According to B3LYP-D4/C-PCM with no outer waters, the [WF(OH)$_{3}$(H$_{2}$O)$_{2}$] species in an aqueous medium (distorted octahedral, triplet) has a bond length from W to F of 2.006 Å, a shortest bond length from W to hydroxide of 1.943 Å, a longest bond length from W to hydroxide of 1.981 Å, a shortest bond length from W to water of 2.198 Å and a longest bond length from W to water of 2.299 Å.